DFT results

## alpha-silver orthovanadate, -1.5% (001) biaxial strain
GGA-PBE results
harmonic mean of the directional hole effective masses: 1.248 m₀
strain-induced change in total energy: 1.222 meV/atom
average in-plane stress (tensile positive): -0.872 GPa